Calculated properties

crystal; symmetry; system; theory; remark; E_surf [J m-2]
(112̄0)-oriented HfTaC₂ surface; R3̄m, no. 166; 9.5 Å thick; LDA; -; 4.00
(010)-oriented marcasite-type OsP₂ surface; Pnnm, no. 58; 14.7 Å thick; AM05; doubtful: it includes the strain energy of another functional's geometry; 2.16
Ga3PAsSb; P3m1; (11-20) surface, 6.1 Å film; optB88-vdW; doubtful: it includes the strain energy of another functional's geometry; 0.67
scheelite SrWO4; I41/a; (001) surface, 5.9 Å film; PBEsol; -; 0.44
(100)-oriented ordered Mg₀.₆Zn₀.₄O surface; C2/m, no. 12; 4.4 Å thick; rigid-ion Morse (force field); -; 2.89
(010)-oriented Ga₂AlP₂As surface; Imm2, no. 44; 3.9 Å thick; PBEsol; -; 0.69
(112̄0)-oriented EuGe2-type CaSi₂ surface; -; 7.8 Å thick; PBEsol; -; 0.87
(110)-oriented TiRuTe surface; F4̄3m, no. 216; 6.4 Å thick; r²SCAN; -; 1.40
(100)-oriented Y₂BiO₂ surface; I4/mmm, no. 139; 3.9 Å thick; r²SCAN; -; 0.94
LiAg2Cd; Fm-3m; (110) surface, 9.4 Å film; r2SCAN+D3(BJ); doubtful: it includes the strain energy of another functional's geometry; 1.04
TaNbC2; P-6m2; (11-20) surface, 7.4 Å film; PET-OMAD-S (machine-learned potential); -; 2.30
(001)-oriented MnFeO₂ surface; I4₁/amd, no. 141; 8.9 Å thick; LDA; doubtful: it includes the strain energy of another functional's geometry; 0.91
(100)-oriented ordered Al₀.₅Ga₀.₅N surface; Pca2₁, no. 29; 5.5 Å thick; PET-OMAD-S (machine-learned potential); -; 1.84
VZn3; Pm-3m; (111) surface, 8.7 Å film; PBEsol; -; 1.96
(112̄0)-oriented KCaCO₃F surface; P6̄m2, no. 187; 10.3 Å thick; PBE; -; 0.41
In2GaAs3; Imm2; (100) surface, 8.4 Å film; AM05; doubtful: it includes the strain energy of another functional's geometry; 0.52